DFT results

We ran DFT (PBE) on Ge1 Ni2 Si1 (space group Pmn2$_{1}$, No. 31) and found that its formation energy is -0.40 eV per atom.
When the Al2 Nb1 Ru1 Ti1(110) surface (space group I4mm, No. 107) (film 6.5 angstroms in thickness) is calculated with DFT (r2SCAN), the work function is 4.24 eV.
When the ThCr2Si2-type BaRu$_{2}$As$_{2}$(101) surface (film 11.9 angstroms in thickness) is calculated with PET-OMat-S (machine-learned potential), the surface energy is 1.12 J/m².
We ran DFT (PBEsol) on the Hf2 N2 O1(101) surface (space group I4/mmm, No. 139) (film 7.4 angstroms in thickness) and found that its surface energy is 1.15 J/m².